DFT results

Calculations on Ga2Ge3La3 [I4cm, #108] with r²SCAN yield a number of electrons in occupied 5d states per La atom of 2.2, a normalized first moment of the occupied La 5d projected density of states about EF of -2.13 eV, a number of electrons in occupied 4f states per La atom of 0.2, a normalized first moment of the occupied La 4f projected density of states about EF of -1.19 eV, a number of electrons in occupied 4s states per Ga atom of 1.2 and a normalized first moment of the occupied Ga 4s projected density of states about EF of -5.92 eV.
Calculations on YScCuAl [F-43m] with r²SCAN yield an Y 4d partial density of states at the Fermi level per eV per Y atom of 0.81, a Sc 3d partial density of states at the Fermi level per eV per Sc atom of 1.07, a Cu 3d partial density of states at the Fermi level per eV per Cu atom of 0.16 and an Al 3p partial density of states at the Fermi level per eV per Al atom of 0.28.
With r²SCAN, we obtain for RhO2 [P42/mnm] a maximum ρλ over the transport axes of 16.2 ×10⁻¹⁶ Ω m² and a current spin polarization of -33 %.
Calculations on AtCa3Cl5 [Cmmm, #65] with r2SCAN+rVV10 yield a mean Bader effective charge QB of Ca of 1.60 e, a mean Bader effective charge QB of At of -0.70 e and a mean Bader effective charge QB of Cl of -0.82 e.
Calculations on I5PSr4 [C2/m, #12] with r2SCAN+rVV10 yield a first-neighbor distance r(Sr–P) of 3.02 Å and a first-neighbor distance r(Sr–I) of 3.24 Å.
Calculations on BCo2Zn2 [P4/mbm, #127] with r²SCAN yield a first-neighbor distance r(Co–B) of 1.98 Å and a first-neighbor distance r(Co–Zn) of 2.42 Å.
Calculations on AlSbSn2V12 [Pmmm, #47] with r²SCAN yield a number of electrons in occupied 3d states per V atom of 4.0, a normalized first moment of the occupied V 3d projected density of states about EF of -1.38 eV, a number of electrons in occupied 3p states per Al atom of 2.6, a normalized first moment of the occupied Al 3p projected density of states about EF of -2.51 eV, a number of electrons in occupied 5s states per Sn atom of 1.3 and a normalized first moment of the occupied Sn 5s projected density of states about EF of -8.61 eV.
Calculations on RbPdAlF6 [Pnma] with r²SCAN yield a distance to the convex hull of 0.0 meV per atom, a cohesive energy Ec of 4.43 eV/atom and a ρ_calc of 4.25 g/cm³.
Calculations on GaNiV6 [Pm-3, #200] with r2SCAN with spin–orbit coupling yield a total spin magnetisation (μ₀M_spin) of 0.32 T.
With r²SCAN, we obtain for YBi(AsO4)2 [I-4m2] a Bader volume averaged over Y sites of 12.2 Å^3, a Bader volume averaged over Bi sites of 15.8 Å^3, a Bader volume averaged over As sites of 7.8 Å^3 and a Bader volume averaged over O sites of 15.1 Å^3.
With r2SCAN+rVV10, we obtain for Br4I3Nb3Se [P3m1, #156] a mean Bader effective charge QB of Nb of 1.41 e, a mean Bader effective charge QB of Se of -0.71 e, a mean Bader effective charge QB of I of -0.45 e and a mean Bader effective charge QB of Br of -0.54 e.
With r²SCAN, we obtain for Co2GaGe [P4/mmm, #123] a number of electrons in occupied 4s states per Ge atom of 1.3, a normalized first moment of the occupied Ge 4s projected density of states about EF of -10.01 eV, a number of electrons in occupied 4p states per Ge atom of 2.9 and a normalized first moment of the occupied Ge 4p projected density of states about EF of -5.20 eV.